First-principles data

Within DFT-PBEsol, Nb2SnSe6 (P-3m1) is found to have a density of states within about 0.2 eV of the Fermi level of 0.510 states/eV per atom.

Within DFT-PBEsol, Hf3TiC2N2 (Pmm2) (on the lattice of Hf3ZrC2N2) is found to have a density of states within about 0.2 eV of the Fermi level of 0.237 states/eV per atom.

Within AM05, Ti3NbIn2 (P4/mmm) (at 10 GPa) is found to have a density of states within about 0.2 eV of the Fermi level of 0.691 states/eV per atom.

Ga₄V₂Ag (I4/mmm, tetragonal) was studied in DFT-HSE06, where its density of states within about 0.2 eV of the Fermi level equals 0.372 states/eV per atom.

GaNaTe₂ (P-3m1, trigonal) was studied in DFT-PBEsol, where its density of states within about 0.2 eV of the Fermi level equals 0.266 states/eV per atom and its mean Fermi velocity equals 4.322 10⁵ m/s.

Within DFT (LDA), ZnIn₂Zr₃ (P4/mmm, tetragonal) is found to have a density of states within about 0.2 eV of the Fermi level of 0.685 states/eV per atom.

Within rSCAN, SnGeSi (P-3m1) (+3% biaxial strain in the (0001) plane) is found to have a density of states within about 0.2 eV of the Fermi level of 0.042 states/eV per atom.

Al₄Co₅Ge (P4/mmm, tetragonal) (under uniaxial strain of -0.5% in the [001] direction) was studied in DFT (LDA), where its density of states within about 0.2 eV of the Fermi level equals 0.702 states/eV per atom, its spin polarisation near the Fermi level equals 7.22 % and its largest spin moment on one atom equals 0.319 μB.